DFT results

[band alignment in G0W0 (on r2SCAN's bands)] CdAg2SiTeS3 (Cm), (111) surface plane (remark: a learned potential puts a cut that couldn't be used 0.06 J/m² lower): ionisation potential of the most stable crystal face from one-shot GW = 6.24 eV, electron affinity χ at the G_0W_0 level = 4.56 eV